Calculated properties

## InAl3AsSb3 (P3m1)
r2SCAN meta-GGA results
hole effective mass (harmonic mean over directions): 0.198 mₑ

## CrPbCs₂Cl₆ (Fm3̄m), without spin polarization
DFT-LDA results
remark: doubtful: it includes the strain energy of another functional's geometry
total energy with respect to the ferromagnetically initialized calculation: 1667 meV per Cr atom

## ScGe₂SbTe₅ (P3m1), (0001)-plane biaxial strain: -1%
r²SCAN+rVV10 results
(0001) out-of-plane strain: 0.722 %

## BaCaCdSb2 (Cmc21)
HSE06 hybrid DFT results
maximum first-shell bond length around calcium: 3.466 angstrom

## Co2AlInO8 (P-1), no spin
r2SCAN meta-GGA results
density of states within about 0.4 eV of the Fermi energy: 0.795 states/eV per atom
energy difference ΔE relative to the calculation started from ferromagnetic (FM) order: 404.4 meV per Co atom

## Al₆Ni₅ (Immm), (001)-plane biaxial strain: +2%
DFT (PBEsol) results
computed band gap: 0.00 eV

## Ag₂PdPtFe₆ (P4mm)
MACE-MPA-0 (machine-learned potential) results
heat of formation: 0.13 eV/atom

## USiS (P4/nmm), +2.4% biaxial (001) strain at constant perpendicular cell length
TM results
density of states within about 0.2 eV of the Fermi energy: 1.269 states/eV per atom
spin polarisation of the electronic states near the Fermi level: 71.35 %
highest spin magnetic moment among all atomic sites: 1.800 Bohr magnetons
strain energy: 20.32 meV per atom
average in-plane normal stress (+ tensile, − compressive): 6.903 GPa

## Hg₅PbSe₆ (C2/m)
DFT (PBEsol) results
heat of formation: -0.18 eV/atom

## TiSn₂O₄ (P4₂/mbc), +3% [110] uniaxial strain
mBEEF results
hole effective mass (harmonic mean over directions): 0.959 mₑ

## AgYSe₂ (R3̄m)
rVV10 results
remark: without LO-TO splitting
maximum zone-center phonon frequency (no LO-TO splitting): 174 cm^-1

## Ba3Sc2Bi4 (C2/m), -0.75% biaxial strain in the (100) plane
WC results
computed direct band gap: 0.489 eV

## GaP (gallium phosphide) (R3̄m), under +1.5% shear between [112̄0] and [11̄00]
DFT-LDA results
computed band gap: 0.60 eV
experiment: unstrained GaP (zinc blende, F-43m): band gap = 2.26 eV (indirect)

## LuAu2Sn (Fm-3m)
MACE-MPA-0 (machine-learned potential) results
bulk modulus B0: 95 GPa

## CuCo₃Cr₂ (P4/mmm)
SevenNet-0 (machine-learned potential) results
lowest zone-center optical phonon frequency (negative if imaginary): 80.83 cm^-1

## Fe7Ni3 (C2/m)
DFT (PBEsol) results
lowest zone-center optical phonon frequency (negative if imaginary): 100.8 cm^-1